DFT results

[ωB97X-D3(BJ)] product complex of the gas-phase ligand exchange MoO2I2 + Al(N(CH3)2)3 → MoO2(N(CH3)2)I + Al(N(CH3)2)2I, 2S+1 = 1: Mo–I distance (bond broken in the reaction) = 4.23 Å, Mo–I Mayer BO (bond cleaved in the reaction) = 0.00, Al–N distance (bond broken in the reaction) = 4.43 Å, Al–N Mayer BO (bond cleaved in the reaction) = 0.00, separation of the molybdenum and nitrogen atoms between which the reaction forms a bond = 1.90 Å, bond order (Mayer) of the Mo–N bond formed on going from reactants to products = 1.16
[ωB97X-D3(BJ)] the gas-phase ligand exchange MoI4 + SiCl4 → MoClI3 + SiCl3I: first reactant's reacting Mo–I bond length = 2.53 Å, MBO(Mo–I) for the reacting bond in the first reactant = 1.28, q(Mo) (Hirshfeld, reactant 1) = 0.34 e, reacting Si-Cl bond distance in reactant 2 = 2.02 Å, Mayer bond order of the second reactant's reacting silicon–chlorine bond = 1.25, net atomic charge of Si in the second reactant from Hirshfeld analysis = 0.34 e
[ωB97X-D3(BJ)] transition state for the gas-phase protolysis reaction MoI4 + CH3OH → Mo(CH3O)I3 + HI, reaction in the triplet state: bond-breaking Mo···I distance = 2.90 Å, Mayer bond order of the breaking Mo–I bond = 0.57, bond-breaking H···O distance = 1.45 Å, Mayer bond order of the breaking H–O bond = 0.17, forming Mo–O bond length = 1.92 Å, BO_Mayer(Mo–O) of the forming bond = 0.77